Simulation summary

When chalcopyrite CuAlS2 [I-42d] (-0.5% biaxial strain in the (001) plane) is calculated with DFT (r2SCAN), the hole mass (harmonic mean over directions) is 0.870 m_e, the energy relative to the unstrained cell is 0.330 meV/atom and the mean in-plane stress, positive in tension is -0.504 GPa. In the lab, unstrained CuAlS2 (I-42d) shows a hole mass of 1.1 m_e (single crystal, heavy holes, topmost valence band V1, from exciton translation mass 1.0-1.3, exciton reflectivity analysis). When TaW$_6$Ti [P4/mmm] is calculated with DFT-PBEsol (remark: without LO-TO splitting), the highest zone-center phonon is 305 cm⁻¹. We ran DFT-PBEsol on Fe3PtNi2 [Cmmm] (+3.6% shear strain between [001] and [100]) and found that its density of states within about 0.2 eV of the Fermi level is 0.626 states/eV per atom, its spin polarisation near the Fermi level is -39.51 %, its largest spin moment on one atom is 2.696 μB, its energy relative to the unstrained cell is 6.683 meV/atom and its shear stress is 5.055 GPa. When RhAgNiAl5 [P3m1] is calculated with hybrid DFT (HSE06), the density of states within about 0.2 eV of the Fermi level is 0.183 states/eV per atom.